hexagonal Ba1 H1 I1 S1 (space group #186) was studied in r2SCAN+rVV10, where its calculated direct gap Eg,dir with spin-orbit coupling included equals 4.09 eV.

Within r2SCAN+rVV10, monoclinic Cl6 Mg1 Pt1 (space group #12) is found to have a cell volume per atom of 22.9 Å3/atom.

cubic In2 Mg6 N1 (space group #225) was studied in DFT (r2SCAN), where its cell volume per atom equals 19.1 Å3/atom.

hexagonal In3 La1 Y5 (space group #193) was studied in DFT (r2SCAN), where its La 5d electron count per atom (filled states) equals 2.4, its DOS-weighted average of E − EF over occupied La 5d states equals -1.28 eV, its La 4f electron count per atom (filled states) equals 0.1, its DOS-weighted average of E − EF over occupied La 4f states equals -0.76 eV, its Y 4d electron count per atom (filled states) equals 2.0 and its DOS-weighted average of E − EF over occupied Y 4d states equals -1.40 eV.

monoclinic tantalum dioxide (space group #14) was studied in DFT (r2SCAN), where its zz component of the Ta electric-field-gradient tensor in its principal axis system equals -8.62 ×10²¹ V/m², its Ta quadrupolar asymmetry parameter ηQ equals 0.68, its unsigned quadrupole coupling constant (QCC) of Ta equals 661 MHz and its position of the highest-frequency peak in the tantalum NQR spectrum equals 135 MHz.

hexagonal As1 Bi1 Cs4 Na2 (space group #187) was studied in r2SCAN shifted to the HSE06 gap with spin–orbit coupling, where its calculated excess of the optical onset over the energy gap equals 0.49 eV, its direct absorption onset at α = 10 μm⁻¹ equals 1.44 eV, its direct contribution to the absorption coefficient at 589 nm equals 31 per μm and its ideal solar cell efficiency for a 0.5 μm thick absorber with direct absorption only equals 4.8 %.

Within DFT (r2SCAN), tetragonal Cr5 Sb4 (space group #87) is found to have a zz component of the Sb electric-field-gradient tensor in its principal axis system of 8.56 ×10²¹ V/m², a Sb quadrupolar asymmetry parameter ηQ of 0.15, an unsigned quadrupole coupling constant (QCC) of Sb of 112 MHz and a position of the highest-frequency peak in the antimony NQR spectrum of 33.6 MHz.

trigonal Au2 Eu1 Sb2 Sr1 (space group #164) was studied in r2SCAN+rVV10, where its volume-normalized absorption cross section of a small nanosphere in water (400–700 nm) equals 13 μm²/μm³ and its volume-normalized absorption cross section of a small nanosphere in water (700–1350 nm) equals 3.1 μm²/μm³.